Simulation summary

Compound & Space group & System & Method & Result \\
\hline
Sc₄RuCu₂Zn & R-3m & neutral Sc vacancy (next to 4 Cu, 3 Ru, 6 Sc and 1 Zn), 32-atom supercell & HSE06 & density of states within about 0.4 eV of the Fermi energy 0.515 states/eV per atom \\
Sn4Si3Ge5 & Cm & - & r2SCAN & cell length a 21.71 Å; b lattice parameter 4.161 Å; lattice parameter c 6.872 Å; angle between the a and c axes of the conventional cell 90.09 degrees \\